Computed values

[HSE06] AlCu (space group No. 11), (010) slab, t_film = 11.9 Å: density of states within about 0.2 eV of the Fermi energy = 0.276 states/eV per atom
[HSE06] Zr4C2TeSe (space group No. 187), (11-20) slab, t_film = 8.7 Å: density of states within about 0.2 eV of the Fermi energy = 0.469 states/eV per atom